Calculated properties

G₀W₀@r²SCAN, before the exciton predicts that LiCuO2 (P21/c) has a calculated QP gap E_g (G₀W₀, no e–h interaction) of 1.70 eV.
G₀W₀@r²SCAN, before the exciton predicts that (NH₄)₃Si₄H₈Cl₃ (P2) has a calculated QP gap E_g (G₀W₀, no e–h interaction) of 5.01 eV.
G₀W₀@r²SCAN, before the exciton predicts that BiCl3 (P63/m) has a calculated QP gap E_g (G₀W₀, no e–h interaction) of 4.55 eV.
G₀W₀@r²SCAN, before the exciton predicts that monoclinic sodium antimony disulfide (C2/c) has a calculated QP gap E_g (G₀W₀, no e–h interaction) of 1.80 eV.
G₀W₀@r²SCAN, before the exciton predicts that RbNbO3 (R3m) has a calculated QP gap E_g (G₀W₀, no e–h interaction) of 4.35 eV.
G₀W₀@r²SCAN, before the exciton predicts that antifluorite K2O (Fm-3m) has a calculated QP gap E_g (G₀W₀, no e–h interaction) of 3.69 eV.
G₀W₀@r²SCAN, before the exciton gives CaLa₂Te₄ (I4̄2d) a calculated QP gap E_g (G₀W₀, no e–h interaction) of 2.21 eV.
G₀W₀@r²SCAN, before the exciton gives NaPdPCl₆ (P1̄) a calculated QP gap E_g (G₀W₀, no e–h interaction) of 4.15 eV.
G₀W₀@r²SCAN, before the exciton gives Ba₂NiH₆ (C2/m) a calculated QP gap E_g (G₀W₀, no e–h interaction) of 2.98 eV.
G₀W₀@r²SCAN, before the exciton gives LiTlMg2Te3 (P3m1) a calculated QP gap E_g (G₀W₀, no e–h interaction) of 2.81 eV.